GaAlSb2 (P-4m2), Ge on Sb's site, an ordered alloy; r2SCAN+rVV10; QTAIM charge of the Ge atom with the defect in the -1 charge state: -1.28 e
GaN(000-1) with adsorbed H, neutral Ge atom on Ga's site, H adatoms at 0.75 per surface atom, 1.05 nm² cell; r2SCAN+rVV10 (remark: its electronic state is in doubt; the polar slab has an unscreened field); Bader charge of Ge in the first subsurface layer: 2.06 e